| formula | symmetry | case | theory | remark | result |
|---|---|---|---|---|---|
| quartz (SiO₂) | P3₂21, trigonal | substitutional sulfur on the oxygen site neighboring substitutional carbon on the oxygen site, charge 0 | r2SCAN meta-GGA | - | Bader charge of O (one atom 3.2 Å from the defect's centre) -1.61 e; Bader charge of Si (one atom 3.4 Å from the defect's centre) 3.06 e; Bader charge of O (one atom 3.5 Å from the defect's centre) -1.62 e; Bader charge of O (one atom 3.6 Å from the defect's centre) -1.62 e; Bader charge of O (one atom 3.9 Å from the defect's centre) -1.62 e; Bader charge of O (one atom 4.0 Å from the defect's centre) -1.61 e |
| α-Al₂O₃ | R3̄c, rhombohedral | substitutional carbon on the aluminum site, charge -1 | r2SCAN meta-GGA | - | Bader charge of O (mean over 3 atoms 1.4 Å from the defect's centre) -1.40 e; Bader charge of O (mean over 3 atoms 2.7 Å from the defect's centre) -1.64 e; Bader charge of Al (one atom 2.8 Å from the defect's centre) 2.50 e; Bader charge of Al (mean over 3 atoms 2.9 Å from the defect's centre) 2.51 e; Bader charge of Al (one atom 3.0 Å from the defect's centre) 2.51 e; Bader charge of O (mean over 3 atoms 3.0 Å from the defect's centre) -1.67 e |
| TiN(111) with a mixed O/OH termination (O:OH = 2:1) filling all sites of the next N layer | - | surface O atom (bonded to 3 Ti; 0.1 Å below the adsorbate-free surface's top heavy atom) beside the adsorbed product of the step O-H* + MoO2Cl2 → O-MoO2Cl* + HCl, coverage 1.08 per nm² | r2SCAN on r2SCAN+rVV10 geometries | an idealized termination; the product may have lower forms | Bader charge of O (ground state) -1.19 e; Bader charge of O (with the core hole, counting its charge) -0.79 e |
| clean Si(100)-p(2×2) with buckled dimers | - | O atom (in C5H7O; bonded to C, and to Si of the surface) of reacted acetylacetone (enol) (split into C5H7O (on Si) and OH (on Si)), coverage 0.85 per nm² | r2SCAN on r2SCAN+rVV10 geometries | other products may be lower | Bader charge of O (ground state) -1.39 e |
| beta-Ga2O3 | C2/m | N on O's site next to Si on Ga's site, charge 0, on the O site with 4 Ga at 1.87 to 2.07 Å and the Ga site with 4 O at 1.84 to 1.87 Å, atom: O with 1 Si at 1.67 Å and 2 Ga at 2.04 Å, 1.7 Å from the defect | r2SCAN meta-GGA | - | Bader charge of O (ground state) -1.50 e; change in the Bader charge of O (from the perfect crystal) -0.20 e |
| monoclinic HfO2 | P21/c | S on O's site next to interstitial H, charge -1, on the O site with 3 Hf at 2.04 to 2.14 Å | r2SCAN meta-GGA | - | Bader charge of O (one atom 3.8 Å from the defect's centre) -1.35 e; Bader charge of O (one atom 5.3 Å from the defect's centre) -1.29 e |
| bare a-InGaZnO₄ | - | O atom (bonded to C, and to Zn of the surface) of intact adsorbed CO2, coverage 0.86 per nm² | r2SCAN on r2SCAN+rVV10 geometries | one small patch, and a learned potential made the glass; a bond of the surface opens | Bader charge of O (ground state) -1.24 e; Bader charge of O (with the core hole, counting its charge) -0.71 e; adsorbate's gain of Bader electrons with the core hole (which overstates the charge transfer) 0.37 |
| Ru1 Si1 | Pm3̄m, cubic | oxygen interstitial migration, at the highest saddle for diffusion in three dimensions, O next to 1 Si and 2 Ru | r2SCAN meta-GGA | - | Bader charge of O -1.47 e; Bader volume of O 8.4 Å³ |
| Ru(0001), with a quarter layer of O in hcp hollows (2×2) | - | O atom (in C9H9O3Ru; bonded to C) of the adsorbed product of the step Ru(dmbd)(CO)3 → C9H9O3Ru* + H* (Ru(dmbd)(CO)3 dissociates at a C-H bond of one of the diene's methyls; dmbd = 2,3-dimethylbutadiene), coverage 0.99 per nm² | r2SCAN on r2SCAN+rVV10 geometries | the product may have lower forms | Bader charge of O (ground state) -1.13 e; Bader charge of O (with the core hole, counting its charge) -0.71 e; adsorbate's gain of Bader electrons with the core hole (which overstates the charge transfer) 0.87 |
| a-HfO₂ between two TiN(001) contacts (5.2 extra O/nm²) | - | O atom (bonded to 2 Ti at 1.94 to 2.00 Å and 2 Hf at 2.54 to 2.56 Å; 1.9 Å into the amorphous HfO2 from the electrode's outer plane) in a stack | r2SCAN meta-GGA | one small model of the interface; the stack has a lower, rebuilt form | Bader charge of O (ground state) -1.19 e; gain of electrons on the atom with a core hole (in the bands within about 1 eV of the Fermi level) -0.01 |
| bixbyite In₂O₃ | - | substitutional iridium on the indium site, charge 0, on the In site with 6 O at 2.18 Å, atom: O with 1 Ir at 2.09 Å and 3 In at 2.16 to 2.22 Å, 2.1 Å from the defect | r2SCAN meta-GGA | - | Bader charge of O (ground state) -1.18 e; change in the Bader charge of O (from the perfect crystal) 0.11 e |
| hydroxylated monoclinic ZrO2(-111), with 4.5 bridging OH per nm² | - | O atom (in C6H18N3O3Zr; bonded to 2 O) of the adsorbed product of the step O-Zr(NMe2)3* + O3 → O-Zr(NMe2)2(NMeCH2-OOOH)* (earlier: Zr(NMe2)4 binds at O-H and loses NMe2 as HNMe2), coverage 0.75 per nm² | r2SCAN on r2SCAN+rVV10 geometries | the product may have lower forms | Bader charge of O (ground state) -0.06 e |